Calculated properties

Calculations on monoclinic ordered In0.75Al0.25As (space group Pm, No. 6) with DFT-PBEsol yield a density of 5.202 g/cm3, an avg. NN distance r_NN of 2.555 angstrom, a cell length a of 7.306 angstrom, a b-axis lattice constant of 4.224 angstrom, a unit cell dimension c of 13.88 angstrom and a ∠(a, c) of the conventional cell of 90.02 degrees.